DFT results

We ran DFT-LDA on Hg8SeS3Te4 [C2] and found that its excess enthalpy over a mechanical mixture of I-42d Hg2SeTe and I-42d Hg2STe is 0.915 meV per atom.